Computed values

| Compound | Case | Theory | Remark | κ⊥ (static, perpendicular to c, fixed strain) | Static k value along c at fixed strain |
|---|---|---|---|---|---|
| La-substituted wurtzite Al0.67Sc0.33N (16.7% cation-site substitution) | film orientation (0001), +3% biaxial strain, Al24Sc16La8N48 simulation cell, one quasi-random structure | DFT (LDA) | not checked against measurements | 14.13 | 19.59 |